- Ni2IrPt [P4/mmm]: r²SCAN average volume per atom 12.8 Å3/atom
- Pd₃BBi [Pm3̄m]: r²SCAN average volume per atom 16.0 Å3/atom
- Tl₃PrDy₂Te₆ [C2/m]: r²SCAN+rVV10 average volume per atom 34.7 Å3/atom
- CsSrMnI₆ [P1]: r²SCAN+U+rVV10 average volume per atom 44.0 Å3/atom
- ZrAgZn₁₄ [Amm2]: r²SCAN average volume per atom 15.3 Å3/atom
- Cs2NaInP2 [Ibam]: r²SCAN+rVV10 average volume per atom 30.6 Å3/atom
- Cu₄ZnS₄ [I4̄2m]: r²SCAN average volume per atom 16.8 Å3/atom
- C₁₅H₉F₃O₂ [P2₁]: r²SCAN+rVV10 average volume per atom 10.1 Å3/atom
- Ba₃Ni [Cmmm]: r²SCAN+rVV10 average volume per atom 47.6 Å3/atom
- Tl₄Cu₃Br₁₀ [I4/mmm]: r²SCAN+rVV10 average volume per atom 27.2 Å3/atom
- RbYMnWO₆ [P2₁]: r²SCAN+U average volume per atom 14.2 Å3/atom
- Tl2PaZr2Se6 [C2/m]: r²SCAN+rVV10 average volume per atom 28.4 Å3/atom